Simulation summary

With MS0, we obtain for SrLaLiSSe2 (space group Cmcm) a calculated band gap E_g of 2.33 eV.
Calculations on spinel Mg2GeO4 (+3% [001] uniaxial strain, lateral dimensions fixed) with GW (G0W0@HSE06) yield a calculated band gap E_g of 6.40 eV. Experimentally, Mg2GeO4 (spinel, Fd-3m) has an optical gap of 5.1 eV (film, spectroscopic ellipsometry).
With DD-r2SCANH, we obtain for NOClF4 (space group I4cm) (at 3 GPa) a calculated band gap E_g of 5.72 eV.
With GW (G0W0@HSE06), we obtain for MgB2GeN4 (space group I-42m) a calculated band gap E_g of 4.88 eV.
Calculations on AgBC4P3N (space group R3m) with HSE06 yield a calculated band gap E_g of 4.20 eV.
With r2SCAN, we obtain for TiGaB (space group P-6m2) (+1% (0001) biaxial strain, out-of-plane dimension fixed) a calculated band gap E_g of 0.00 eV.
With HSE06, we obtain for RuCu3Al4 (space group P4/mmm) a calculated band gap E_g of 0.00 eV.
With HSE06, we obtain for GaAl2P2As (space group I-4m2) (+4.5% [110] uniaxial strain, lateral dimensions fixed) a calculated band gap E_g of 2.13 eV.
With HSE06, we obtain for post-perovskite CaPtO3 a calculated band gap E_g of 3.09 eV.
With HSE06, we obtain for In5Al2P4As3 (space group R3m) (under biaxial strain of +2.4% in the (0001) plane) a calculated band gap E_g of 1.17 eV.
With HSE06, we obtain for LaNi2Ag3 (space group P6/mmm) a calculated band gap E_g of 0.00 eV.
With r2SCAN+SOC, we obtain for Ba3Lu2O7 (space group I4/mmm) a calculated band gap E_g of 0.00 eV.
With HSE06, we obtain for HfNb2C (space group Cmmm) a calculated band gap E_g of 0.00 eV.
Calculations on Heusler MnNi2Sb (space group Fm-3m) with HSE06 yield a calculated band gap E_g of 0.00 eV.
Calculations on BaGaSi (space group P-6m2) with HSE12 yield a calculated band gap E_g of 0.00 eV.
With r2SCANh, we obtain for Cs6OTe2 (space group P-3m1) a calculated band gap E_g of 2.68 eV.
With AM05, we obtain for BaSn2O3 (space group C2/c) a calculated band gap E_g of 1.22 eV.
With evGW0@r2SCAN, we obtain for BaSrSn2Te4 (space group P2/m) a calculated band gap E_g of 1.79 eV.
Calculations on NaIO3 (space group P63) with HISS yield a calculated band gap E_g of 6.12 eV.
Calculations on NiPSe3 (space group C2/m) (+3.6% (001) biaxial strain, out-of-plane dimension fixed) with HSE12s (remark: not the ground state) yield a calculated band gap E_g of 2.11 eV. When unstrained NiPSe3 (C2/m) is measured, the optical gap is 1.2 eV.
With HSEsol, we obtain for Hf4PtS6Se4 (space group P3m1) a calculated band gap E_g of 0.96 eV.
With LDA, we obtain for SrZnGa2Sn (space group Imm2) a calculated band gap E_g of 0.00 eV.
With LDA, we obtain for CaMg2CdO4 (space group Cmmm) a calculated band gap E_g of 2.17 eV.
With PBEsol+DMFT, we obtain for AlCo2Ga (space group Fm-3m) a calculated band gap E_g of 0.00 eV.
With HSE06, we obtain for Mg2SSe (space group R-3m) a calculated band gap E_g of 2.90 eV.
Calculations on Li6S2Se (space group I4/mmm) with mBJ yield a calculated band gap E_g of 4.45 eV.
With HISS, we obtain for SnC (space group P4_2/mnm) a calculated band gap E_g of 2.33 eV.
With HSE06, we obtain for SrMg2ZnGa (space group I4mm) a calculated band gap E_g of 0.00 eV.
With HISS, we obtain for CoGa2Se4 (space group I-42m) (under biaxial strain of +0.75% in the (001) plane) a calculated band gap E_g of 2.76 eV.
With PBEsol+DMFT, we obtain for MnPtBr6 (space group R-3) a calculated band gap E_g of 1.62 eV.
Calculations on CdGa2Se4 (space group P-42m) (at the lattice parameters of CdGa2S4) with HSE06 yield a calculated band gap E_g of 2.35 eV. As measured, unstrained CdGa2Se4 (I-4) has a band gap of 2.43 eV (single crystal, photoelectric measurements).
Calculations on Ga2Al2As3Sb (space group C2) (under biaxial strain of -1% in the (001) plane) with mBEEF yield a calculated band gap E_g of 1.30 eV.